Simulation summary

- TiN(001)/monoclinic ZrO2(010)/TiN(001) capacitor with excess oxygen (5.5 atoms/nm²), Zr atom (bonded to 7 O at 2.09 to 2.39 Å; 2.3 Å from the defect's centre; 3.1 Å into the monoclinic ZrO2(010) from the electrode's outer plane) at an O vacancy (2.0 Å into the monoclinic ZrO2(010) from the electrode's outer plane) in a stack: PBEsol ΔSCF on r2SCAN geometries (remark: atoms' shifts narrowly missed their lab check; one small model of the interface; includes a wider rearrangement of the stack; atoms move off their sites; the defect has rebonded away from its first site; a final state screened by an electron from the metal, up to 1 eV under the poorly screened one; the oxide's binding energies are probably too high) Zr 3d BE shift vs. ZrF4(g) (solid from EF, gas from E_vac) -8.86 eV